formula  symmetry  theory  net moment [μB per atom]
2H-VS2  -  r²SCAN+rVV10  0.00
AmB4O8  C2/c, no. 15  r2SCAN  0.38
Cs2EuAt4  I4/mmm, no. 139  r²SCAN+rVV10  0.00
Y2CoZn  P4/mmm  r2SCAN  0.00
K2BiHgO4  C2, no. 5  r2SCAN  0.00
Y2CoZn2  C2/m, no. 12  r2SCAN  0.00
YSc  C2/m, no. 12  r2SCAN  0.00
Sc7Sn3  Immm, no. 71  r2SCAN  0.60
Li2BaMnV2O8  P-3, no. 147  r²SCAN+U  0.00
La5In2Sn  I4/mcm, no. 140  r2SCAN  0.04
CsCaZnF6  C2/m, no. 12  r2SCAN  0.11
CsCuMnBr6  P1, no. 1  r²SCAN+U+rVV10  0.00